Calculated properties

2H-SiC, (10$\bar{1}$0) in-plane biaxial strain of -1.2% by AM05 => hole effective mass m$_{h}$* harmonically averaged over directions 0.787 m0, strain energy E$_{s}$ 5.224 meV/atom, average in-plane stress (tensile positive) -6.804 GPa [experimental value: unstrained SiC (4H, P63mc): hole mass = 1 m_e (density-of-states)]